Computed values

r2SCAN meta-GGA gives Y3ScIn2N6 (Pmmm) an electron effective mass of 0.21 electron masses.

DFT-LDA predicts that GaAl3BAs5 (R3m) (remark: doubtful: the gap is so narrow that the bands may be inverted) has an electron effective mass of 0.07 electron masses.

r2SCAN meta-GGA predicts that half-Heusler TiNiGe has an electron effective mass of 0.94 electron masses.

DFT-LDA predicts that Ca2CdO3 (Immm) has an electron effective mass of 0.33 electron masses.

rMGGAC gives a sheet of CrS2 (R3m) (3 layers) an electron effective mass of 0.87 electron masses.

MS-B86bl predicts that BaInGaO4 (Imma) has an electron effective mass of 0.30 electron masses.

rev-vdW-DF2 gives Cr2Ga2Se3S3 (Cm) (remark: doubtful) an electron effective mass of 0.81 electron masses.

HLE16 predicts that Ga2AlAs3 (Cc) has an electron effective mass of 0.08 electron masses.